Calculated properties

Formula  Space group  System  Method  Remark  Result
beta-Ga2O3  -  (Al(Ga)–V(Ga)) defect complex, Ga site (4 × O, 1.84–1.87 Å), q = -3  r2SCAN meta-GGA  such values missed their lab check, which had only other elements  Ga 2p core-electron binding energy shift ΔCEBE referenced to defect-free bulk (initial-state model, mean of 4 atoms at a distance of 2.8 Å from the defect centre) -1.18 eV; Ga 2p core-electron binding energy shift ΔCEBE referenced to defect-free bulk (initial-state model, mean of 3 atoms at a distance of 3.4 Å from the defect centre) -1.02 eV
wurtzite GaN  P63mc  F on N's site next to F on N's site, charge +2  r2SCAN meta-GGA  such values missed their lab check, which had only other elements  ΔE_B(Ga 2p) w.r.t. perfect bulk (initial-state approx., 1 atom, 1.7 Å from defect center) 1.26 eV; gallium 2p initial-state core-level shift (CLS) in binding energy with respect to the pristine crystal, for the one atom with the lower value among 2 inequivalent types 2.5 Å from the center of the defect 1.39 eV; initial-state ΔE_B(Ga 2p) w.r.t. perfect crystal (one atom at r = 2.5 Å from defect center, higher-valued of 2 site types at this r) 1.49 eV; Ga 2p core-electron binding energy shift ΔCEBE referenced to defect-free bulk (initial-state model, mean of 2 atoms at a distance of 2.7 Å from the defect centre) 1.45 eV; ΔE_B(Ga 2p) w.r.t. perfect bulk (initial-state approx., 1 atom, 3.2 Å from defect center) 0.76 eV; ΔE_B(Ga 2p) w.r.t. perfect bulk (initial-state approx., 1 atom, 3.3 Å from defect center) 0.57 eV